Within DFT (PBEsol), the band of the Si-O stretch of O bonded to Ru and Si (one mode per cell) at the reacting site before the step O-Ru(C5H5)* + H2O + H2O → O-Ru(OH)* + CpH + H2O (earlier: RuCp2 binds at O-H and loses Cp as CpH) on alpha-cristobalite SiO2 (101) surface carrying 4.9 × 10¹⁴ single silanols/cm² (1.6 nm² supercell) is found to have a d_avg of the bonds involved in the stretching mode of 1.605 Å.